DFT results

| Formula | Space group | System | Method | Workfunction [eV] |
|---|---|---|---|---|
| Ta4CN | C2/m, no. 12 | (111)-oriented surface | DFT-r2SCAN | 4.0 |
| Sc3Os3BeGe2 | P-62m | (10-10) surface | DFT-r2SCAN | 3.9 |